1. single Cu adatom on a 1-ML pseudomorphic Ag overlayer on Mo(110): r²SCAN+rVV10 (remark: this method missed its lab check on metal adatoms; the clean slab's structure differs between functionals; the added element's arrangement is assumed) ΔE_ads from the free atom (negative = exothermic) -3.013 eV
2. elementary step MoO₂(NH₂)Cl₂* → MoO₂(NH)Cl₂* + H* on β-Mo₂N(001) (Mo/N termination): r²SCAN+rVV10//rev-vdW-DF2 (remark: this method puts whole depositions too far uphill) reaction energy with each species adsorbed separately 0.60 eV
3. one Mo atom in W(100) (substitutional site, top surface layer): rev-vdW-DF2 vertical position of Mo above the clean surface's outermost atoms 0.01 angstrom, off-site relaxation distance of molybdenum 0.01 angstrom, shortest d(Mo–W) 2.50 angstrom, q_Bader(Mo) 0.01 e, maximum atomic displacement d_max in the host 0.03 angstrom
4. Σ43 (335)[1-10] symmetric tilt grain boundary in fcc Rh: LAK + Landauer transport (remark: the same calculation in r2SCAN missed its lab check; a lower structure may exist) RA 0.396 fΩ m², mean electron reflection probability 47.6 %, Landauer–Büttiker conductance per unit area 1.202 ×10¹⁵ S/m²
5. Hg1 In1 [#166], r2SCAN structure: r²SCAN + Boltzmann transport with a constant mean free path (remark: this method missed its lab check; the bands' parts of the mean Hall coefficient nearly cancel, so unequal scattering could change even its sign) apparent Hall density at T = 295 K based on the magnitude of the average RH 16.0 ×10²² cm⁻³, ratio of Hall mobility to mean free path (in nm) at 295 K 0.467 cm2/V·s
6. gas-phase ion-pair formation e⁻ + As(SiMe3)Cl2 → As(SiMe3)Cl⁺ (rearranged) + Cl⁻ + e⁻: ωB97M-V//ωB97X-D3(BJ) (remark: not checked against measurements) reaction threshold energy from thermochemistry at 0 K 7.39 eV
7. pristine (001) facet of monoclinic-phase HfO₂, ordered monolayer of the phosphonic acid C18H39O3P (R-PO(OH)2 → RPO3H* + H*, R = octadecyl, H* on a surface anion): rev-vdW-DF2 (remark: not checked against measurements; a small difference, which magnifies errors; at one density or more, protons moved, so the layer isn't quite the equation's product; at one density or more, includes a rearrangement of the surface) ΔE per added molecule (2.53 → 3.79 molecules/nm², ΔE < 0 favorable) -4.5 eV
8. silanol-terminated alpha-quartz SiO₂(0001) (9.7 OH nm⁻², all geminal), ordered monolayer of the silanetriol C6H8O3Si (O-H* + R-Si(OH)3 → O-Si(OH)2R* + H2O, R = phenyl): optB88-vdW on rev-vdW-DF2 geometries (remark: not checked against measurements; the silanes aren't cross-linked; a small difference, which magnifies errors; at one density or more, includes a rearrangement of the surface) ΔE per added molecule (3.25 → 4.87 molecules/nm², ΔE < 0 favorable) -1.3 eV